Calculated properties

According to DD-PBE0 on r2SCAN geometries, an extra Ir atom in amorphous Zn2SiO4 (Fermi level at mid-gap) (remark: not checked against measurements; a learned potential made the glass) has a lowest-energy charge state of 2 e.
According to HSE06 on r2SCAN geometries, Ca_i in amorphous Zr2Al2O7 (EF halfway between the valence and conduction band edges) (remark: not checked against measurements; a learned potential made the glass) has a lowest-energy charge state of 2 e.
At the HSE06 on r2SCAN geometries level, Bi on P's site at the P core of the 30° Shockley partial in InP (F-43m) (Burgers vector 1/6⟨112⟩, line along ⟨110⟩, glide plane (111), core structure: glide set, with its core atoms paired along the line, one defect per 16.7 Å of line) (remark: not checked against measurements) shows a stable q (core site, EF − EV = Eg/2) of 0.00 e, a ground-state charge of the defect in bulk material away from the dislocation, EF at the middle of the band gap of 0.00 e and a Fermi level above the bulk VBM at which the defect at the core changes between charge states 0 and -2 of 1.25 eV.
According to HSE06 on r2SCAN geometries, Mo_i in amorphous ZrSiO4 (EF halfway between the valence and conduction band edges) (remark: not checked against measurements; a learned potential made the glass; a higher charge may be more stable) has a lowest-energy charge state of 3 e.
At the DFT (r2SCAN) level, Ti_i in amorphous Si4O5N2 (EF halfway between the valence and conduction band edges) (remark: not checked against measurements; a learned potential made the glass; no lower charge was tried) shows a lowest-energy charge state of 0.00 e.
At the PBEsol on r2SCAN geometries level, sp²-bonded a-BN with one extra Sr atom (EF halfway between the valence and conduction band edges) (remark: not checked against measurements; the glass is a bond-switching model) shows a lowest-energy charge state of 2 e.
At the HSE06 on r2SCAN geometries level, He_i at the Lomer dislocation in Si (Fd-3m, no. 227) (Burgers vector 1/2⟨110⟩, line along ⟨110⟩, glide plane (001), core structure: 5/7 ring, one defect per 15.4 Å of line) (remark: not checked against measurements; the crystal between the cell's cores is strongly sheared) shows a stable q (core site, EF − EV = Eg/2) of 0.00 e and a ground-state charge of the defect in bulk material away from the dislocation, EF at the middle of the band gap of 0.00 e.
At the PBEsol on r2SCAN geometries level, an extra Hf atom in hydrogenated amorphous silicon nitride (SiN:H) with 20% H (Fermi level at mid-gap) (remark: not checked against measurements; the glass is a bond-switching model; no lower charge was tried) shows a lowest-energy charge state of 0.00 e.
At the HSE06 on r2SCAN geometries level, Si-site Sc impurity at the Lomer edge dislocation with C core in SiC (F-43m, no. 216) (Burgers vector 1/2⟨110⟩, line along ⟨110⟩, glide plane (001), core structure: 5/7 ring, one defect per 12.3 Å of line) (remark: not checked against measurements; the crystal between the cell's cores is strongly sheared) shows a stable q (core site, EF − EV = Eg/2) of -1 e, a ground-state charge of the defect in bulk material away from the dislocation, EF at the middle of the band gap of -1 e and a 0/-1 charge-state transition energy in the bulk crystal, away from the dislocation, referenced to the bulk valence band edge of 0.57 eV.
At the DD-PBE0 on r2SCAN geometries level, Hf_i in amorphous InGaZnO4 (EF halfway between the valence and conduction band edges) (remark: not checked against measurements; a learned potential made the glass; the cell was lower at charge +3, which isn't counted) shows a lowest-energy charge state of 4 e.
At the DFT (r2SCAN) level, Ni_i in amorphous ZrSiO4 (EF halfway between the valence and conduction band edges) (remark: not checked against measurements; a learned potential made the glass) shows a lowest-energy charge state of 2 e.
At the HSE06 on r2SCAN geometries level, Ga_i in amorphous Zn2SiO4 (EF halfway between the valence and conduction band edges) (remark: not checked against measurements; a learned potential made the glass) shows a lowest-energy charge state of 3 e.